First-principles data

- WTa4C2N3 in P3m1, no. 156: r2SCAN electronic density of states near the Fermi level (within about 0.4 eV) 0.275 states/eV per atom